* Na₂MgSiO₄ (space group Pc, No. 7): DFT-r2SCAN shear modulus 38 GPa, tensile modulus 98 GPa
* PbSn(BO₃)₂ (space group R3̄, No. 148): DFT-r2SCAN position of the hole polaron level relative to the valence band edge 1.54 eV, STH binding energy 0.56 eV